* amorphous oxide with a metal composition of In:Ga:Zn = 2:1:3, O atom (bonded to 1 In and 3 Zn at 1.89 to 2.27 Å), undefected host, quenched structure no. 3: r2SCAN (remark: such values missed their lab check; a learned potential made the glass) quadrupole coupling C_Q of ¹⁷O 1.91 MHz, field-gradient asymmetry η 0.66
* amorphous oxide with a metal composition of In:Ga:Zn = 1:1:4, O atom (bonded to 1 Ga and 2 Zn; 2.84 Å from the defect) at an O vacancy holding one H (charge -1; as H on metal; the missing O was bonded to 1 In, 1 Ga and 2 Zn; nearest metals Ga at 1.9 Å, Zn at 2.1 Å, In at 2.4 Å, Zn at 2.6 Å and In at 3.3 Å): r2SCAN (remark: such values missed their lab check; a learned potential made the glass; it may ionize in a larger cell; metals trap two of the electrons, and in HSE06 such forms are almost never as stable as charge +1) quadrupole coupling C_Q of ¹⁷O 5.76 MHz, field-gradient asymmetry η 0.76